formula  case  functional  remark  shift of the onset of the O K-edge absorption (relative to the same atom without the defect) [eV]  shift of the centroid of the O K-edge absorption (relative to the same atom without the defect) [eV]
amorphous InGaZnO4  O atom (neighbours Ga at 1.90 Å (which has 4 O), In at 2.13 Å (5 O), In at 2.14 Å (5 O); 2.67 Å from the defect) at an O vacancy (charge 0; the missing O was bonded to 1 In, 1 Ga and 1 Zn; nearest metals In at 1.8 Å, Zn at 1.9 Å, Ga at 2.3 Å, In at 2.9 Å and In at 3.5 Å)  r²SCAN with half a core hole  such values missed their lab check; a learned potential made the glass  0.20  -0.18